Simulation summary

orthorhombic intermetallic WPd$_4$Au(110) in Pmmm, 6.8 Å slab
functional: HSE06
remark: doubtful: it includes the strain energy of another functional's geometry
specific surface energy: 1.55 J/m^2

Au2Cu3Zn3 in Pmmm, neutral Au vacancy, 32-atom cell
functional: PBEsol
mean density of states in a window of roughly ±0.4 eV centred on E$_F$: 0.293 states/eV per atom

BaAu2SnS4 in I222, Cl substituting for S, 1 in 16
functional: HSE06
remark: doubtful
theoretical largest energy gap near the Fermi level: 0.903 eV

InGa6P7 in R3m, neutral Ga vacancy (site 5 of 6), 42-atom cell
functional: HSE06
remark: doubtful
net magnetic moment of the simulation cell (spin only): 0.499 μB
maximum local spin moment: 0.364 μB

monoclinic GaAlCu$_2$SeTe$_3$ in Cm
functional: MACE-MPA-0 (machine-learned potential)
Voigt–Reuss–Hill shear modulus: 20.64 GPa
VRH-averaged elastic modulus E: 54.07 GPa
highest zone-center phonon frequency of the computed cell: 334.3 1/cm
mixing energy relative to Cu$_2$Ga$_2$SeTe$_3$ and Cu$_2$Al$_2$SeTe$_3$ in the Cm structure: -1.216 meV per atom
VRH Poisson's ratio: 0.310
aggregate compressional wave velocity V$_P$: 3.760 km/s

orthorhombic potassium lanthanum manganese oxide KLa$_2$MnO$_5$ in Immm
functional: HISS
maximum local spin moment: 3.464 μB

CsRb2Ag3As2 in R-3m, neutral As vacancy, 32-atom cell
functional: mTASK
remark: doubtful
net magnetic moment of the simulation cell (spin only): 1 μB

ScAlO3 perovskite in Pnma, Mn substituting for Sc, 1 in 8
functional: HSE06
theoretical gap between the highest occupied and lowest unoccupied levels: 2.693 eV
net magnetic moment of the simulation cell (spin only): 4 μB
maximum local spin moment: 3.827 μB